First-principles data

Compound  Case  Functional  Remark  Reaction energy per molecule (from the uncoated surface and the gas, negative if favourable) [eV]  Reaction energy per area (from the uncoated surface and the gas, negative if favourable) [eV/nm²]  Work function of the uncoated surface [eV]
bare Cu(111)  ordered monolayer of the alkyne C20H38 (R-C≡CH → RCC* + ½ H2, R = octadecyl), 5.21 molecules per nm², 2 per cell  rev-vdW-DF2  not checked against measurements  -2.12  -11.1  5.07